DFT results

According to PBEsol+DMFT, a neutral missing Zr atom (VZr) (next to 12 Co and 4 Zr) in Zr-Co-Ni compound Zr3Co8Ni (#8) (36 atoms per supercell) has a largest lasting moment of a d shell in the paramagnet of 0.562 μB and a largest instantaneous moment of a d shell of 1.530 μB.

At the r2SCAN meta-GGA level, a neutral Pt self-interstitial (Pt_i) in Pt-Ni-Cu-Al compound Pt2NiCuAl6 (#156) (30 atoms per supercell) shows a density of states within about 0.4 eV of the Fermi level of 0.201 states/eV per atom.

At the DFT (PBEsol) level, IrCs4S2O2 (#2) shows a density of states within about 0.4 eV of the Fermi level of 0.529 states/eV per atom, a spin polarisation near the Fermi level of 40.60 % and a largest spin moment on one atom of 0.411 μB.

According to DFT (PBEsol), Sb replacing Ge (SbGe) in iron germanide (FeGe2) (#140) (site fraction 1/16) has a substitution energy of 0.65 eV.

According to r²SCAN+rVV10, Bi replacing Mo (BiMo) in MoWSSe3 (#187) (site fraction 1/6) has a lattice constant a of 3.320 Å, a lattice constant c of 25.95 Å, a mean distance from the doped site to its 6 nearest neighbours of 2.802 Å and a change in volume per atom of 3.275 %.

According to DFT-LDA, a (11-20)-oriented surface of Ti-Au-Al compound TiAuAl (#194) (4.4 Å thin film) (remark: doubtful: it includes the strain energy of another functional's geometry) has a surface energy of 1.83 J/m².

According to HSEsol, ZnB2CrO6 (#148) has a largest spin moment on one atom of 1.857 μB.

At the r2SCAN meta-GGA level, Ba2CaLa3Ge3Sn3 (#5) shows a density of 5.751 g/cm³, a mean distance to the nearest neighbour of 3.044 Å, a lattice constant a of 9.943 Å, a lattice constant b of 11.92 Å, a lattice constant c of 6.514 Å and a β of the conventional cell of 102.4 °.

According to HSE06+D3(BJ), a sheet of InGaSe3 (P21/m) (4 layers) has a computed smallest direct gap of 1.808 eV.

According to r2SCAN meta-GGA, Ta replacing W (TaW) (site 1 of 2) in tungsten oxide (W3O8) (#13) (with 16.7% tantalum) (remark: doubtful: the average over energy may be far from the value at the Fermi level itself, and can even change the other way) has a density of states within about 0.4 eV of the Fermi level of 0.341 states/eV per atom.

According to DFT (PBEsol), Al substituting for Ga in Ba2RuIrGa6 (Fm-3m) (1 in 24) has a substitution energy of 0.05 eV.

According to DFT (PBEsol), a neutral Zn-on-Co antisite in SrCoZnP (P4/nmm) (32-atom cell, from the pure elements) has a defect formation energy of 1.57 eV.

According to BEEF-vdW, a (010)-cut slab of Mg-Zn-Al compound Mg2Zn3Al2 (slab thickness of about 10 Å, indexed in the ordered cell, Mg atoms nearest the surface replaced with Hg) has a work function of 4.64 eV.

According to r²SCAN+rVV10, the (001) surface of CoPdNi (C2/m) (10.1 Å film) has a density of states within about 0.2 eV of the Fermi level of 0.749 states/eV per atom, a spin polarisation near the Fermi level of -65.47 % and a largest spin moment on one atom of 2.164 μB.

According to HSE06 hybrid DFT, a (10-10)-cut slab of magnesium lanthanum palladium germanide (MgLaPd2Ge2) (slab thickness of about 8 Å, indexed in the ordered cell, Pd atoms nearest the surface replaced with Ni) has a work function of 3.75 eV.

According to r²SCAN+D3(BJ)-ATM+SOC, neutral Se on the Sc site (SeSc) (site 2 of 3) in Sc5AsSe4 (#71) (30 atoms per supercell) has a density of states within about 0.4 eV of the Fermi level of 0.407 states/eV per atom.